formula	space group	system	method	result
orthorhombic Zn3FeO4	Pca2_1, no. 29	-	r2SCAN+U	density 5.47 g/cm³; energy above competing phases 22 meV/atom
triclinic Ag2Bi2O3	P-1, no. 2	-	r2SCAN+rVV10	density 9.44 g/cm³; energy above competing phases 75 meV/atom; cohesive energy 3.74 eV/atom; states at Fermi level 0.07 per eV per atom
TiV2O6	P21/m	-	r²SCAN	density 4.61 g/cm³; energy above competing phases 64 meV/atom; cohesive energy 6.26 eV/atom
tetragonal Ni2ReAl	I4/mmm, no. 139	spin polarization neglected	r²SCAN	density 11.17 g/cm³; cohesive energy 5.17 eV/atom; states at Fermi level 1.398 per eV per atom
NiV2O5	Amm2	-	r2SCAN+U	density 4.35 g/cm³; energy above competing phases 334 meV/atom; states at Fermi level 0.34 per eV per atom
monoclinic Ti2RuSi	Cm, no. 8	-	r²SCAN	density 6.37 g/cm³; energy above competing phases 68 meV/atom; cohesive energy 5.87 eV/atom; states at Fermi level 0.44 per eV per atom
monoclinic NdHfAl2	P2_1/m, no. 11	-	r²SCAN	density 7.18 g/cm³; energy above competing phases 69 meV/atom; states at Fermi level 0.54 per eV per atom
monoclinic BiRu2O5	P2_1/m, no. 11	-	r2SCAN+rVV10	density 8.71 g/cm³; energy above competing phases 177 meV/atom; cohesive energy 4.83 eV/atom
hexagonal Y2TaTe5	P6_3/mmc, no. 194	-	r2SCAN+rVV10	density 6.42 g/cm³; energy above competing phases 167 meV/atom; cohesive energy 4.74 eV/atom; states at Fermi level 0.08 per eV per atom
tetragonal Bi3O2S3	I4/mmm, no. 139	-	r2SCAN+D4	density 7.61 g/cm³; energy above competing phases 32 meV/atom
LaPd2Al3	P6/mmm	-	r²SCAN	density 6.44 g/cm³; energy above competing phases -41 meV/atom; cohesive energy 4.70 eV/atom; states at Fermi level 0.42 per eV per atom
hexagonal V2OS3	P-6m2, no. 187	-	r2SCAN+rVV10	density 3.87 g/cm³; energy above competing phases 235 meV/atom; cohesive energy 4.90 eV/atom; states at Fermi level 0.16 per eV per atom
monoclinic Ba2NiPdO5	C2/m, no. 12	-	r2SCAN+U	density 6.06 g/cm³; energy above competing phases 53 meV/atom
monoclinic LiAgAl2Te4	Pm, no. 6	-	r2SCAN+rVV10	density 4.88 g/cm³; energy above competing phases 112 meV/atom; cohesive energy 3.29 eV/atom
orthorhombic AlSn2Bi	Pmm2, no. 25	-	r2SCAN+rVV10	density 5.84 g/cm³; energy above competing phases 69 meV/atom; cohesive energy 3.24 eV/atom; states at Fermi level 0.04 per eV per atom
hexagonal ordered ScSn0.5Ge0.5	P6_3/mmc, no. 194	-	r²SCAN	density 4.88 g/cm³; energy above competing phases 153 meV/atom; cohesive energy 4.44 eV/atom; states at Fermi level 0.43 per eV per atom